Q: What does r2SCAN with HSE06 band edges give for ErSb on InGaAs2(110) (remark: this method failed a lab check: a barrier's change between two contacts on one III–V crystal; this method failed a lab check: a barrier's change between two nitrides or other such compounds on Si or Ge; 4f levels left out)?
A: The Φ_Bn is -0.09 eV and the Φ_Bp is 0.61 eV.